Within r2SCAN+rVV10, actinium oxyiodide (space group P4/nmm) is found to have a formation enthalpy of -3.11 eV atom⁻¹.